Calculations on an O atom (neighbours Ga at 1.92 Å (which has 5 O), Zn at 1.97 Å (4 O), Zn at 2.06 Å (5 O), In at 2.18 Å (5 O)) in non-crystalline InGaZnO4 (quenched structure 8, no defects) with r2SCAN ΔSCF (remark: not checked against measurements; a learned potential made the glass) yield a ΔBE(O 1s) relative to the O mean in the defect-free film of 0.08 eV.